Simulation summary

When BaSrC4N4S4 in C2, monoclinic is calculated with SCAN (remark: doubtful: it includes the strain energy of another functional's geometry), the energy of mixing from BaC2N2S2 and SrC2N2S2 in the C2/c structure is 1.903 meV/atom.